According to AM05, Au2CrO2 in P-3m1 has a spin polarization near the Fermi level of 87.05 % and a highest spin moment of any atom of 2.185 Bohr magnetons. According to r2SCAN, Fe3V5 in Cmmm (remark: doubtful) has a spin polarization near the Fermi level of 21.31 % and a highest spin moment of any atom of 2.341 Bohr magnetons. At the r²SCAN+rVV10 level, CdCo3Ge2 in P6/mmm (remark: doubtful) shows a spin polarization near the Fermi level of -36.49 %. According to HSE06, FeSbV in P63/mmc (uniaxially strained by -1.5% along [1-100]) (remark: doubtful) has a spin polarization near the Fermi level of -38.64 % and a highest spin moment of any atom of 2.405 Bohr magnetons. According to PBEsol, MnPt10W in C2/m (remark: not the ground state) has a spin polarization near the Fermi level of 7.62 %, a Voigt–Reuss–Hill shear modulus of 96.49 GPa, a Young's modulus E in the Hill approximation of 259.3 GPa, a highest zone-center phonon frequency of the computed cell of 217.8 cm-1, a highest spin moment of any atom of 3.811 Bohr magnetons and a νH of 0.344. According to SOGGA, AgAsEu4 in Cmmm has a spin polarization near the Fermi level of 64.32 % and a highest spin moment of any atom of 6.688 Bohr magnetons. At the AM05 level, Mn2CoSn in F-43m (+2% biaxial strain in the (111) plane, other dimensions held) (remark: doubtful: the run may have ended in a false, metastable or unconverged electronic or spin state) shows a spin polarization near the Fermi level of -58.29 % and a highest spin moment of any atom of 3.392 Bohr magnetons. At the r²SCAN+rVV10 level, HfVNi2Ge4 in P4mm (on the lattice of HfTiNi2Ge4) shows a spin polarization near the Fermi level of -24.24 % and a highest spin moment of any atom of 1.229 Bohr magnetons.